When CdS [#186] (under an applied pressure of 1.5 GPa) is calculated with DFT (PBE) (remark: doubtful), the mean electronic relative permittivity is 6.211 and the long-wavelength refractive index (mean over directions) is 2.492. Measurements on CdS (phase not stated) at ambient pressure find a refractive index of 2.5 (average). Measurements on CdS (wurtzite, P63mc) at ambient pressure find an electronic permittivity of 5.2 (298 K). We ran DFT (PBEsol) on TiO2 [P6222] (+4.5% shear strain between [1-100] and [11-20]) and found that its mean electronic relative permittivity is 3.669 and its long-wavelength refractive index (mean over directions) is 1.915. Measurements on unstrained TiO2 (phase not stated) find a refractive index of 2.7 (in the visible). Measurements on unstrained TiO2 (rutile, P42/mnm) find an electronic permittivity of 7.3 (square of refractive index). When ordered Cd₀.₅Hg₀.₅Br₂ [#115] (+1% (001) biaxial strain) is calculated with PBE+D3(BJ), the mean electronic relative permittivity is 4.336 and the long-wavelength refractive index (mean over directions) is 2.082. When Sn3GeO8 [P2] is calculated with DFT (PBEsol) (remark: doubtful), the mean electronic relative permittivity is 4.809 and the long-wavelength refractive index (mean over directions) is 2.193. When ordered AlP₀.₂₅As₀.₅Sb₀.₂₅ [#25] (+1.6% [100] uniaxial strain) is calculated with DFT (PBEsol) (remark: doubtful), the mean electronic relative permittivity is 10.17. We ran DFT (PBE) on ordered Al₀.₇₅In₀.₂₅As [#215] (-0.5% [110] uniaxial strain) (remark: doubtful) and found that its mean electronic relative permittivity is 10.78 and its long-wavelength refractive index (mean over directions) is 3.283. We ran r2SCAN meta-GGA on BC₂N [#17] (-0.8% (010) biaxial strain) and found that its mean electronic relative permittivity is 5.466. When ZnTe [F-43m] (-1.5% biaxial strain in the (001) plane, other dimensions held) is calculated with DFT (PBE) (remark: doubtful), the mean electronic relative permittivity is 8.981. Measurements on unstrained ZnTe (zincblende, F-43m) find an electronic permittivity of 7.3.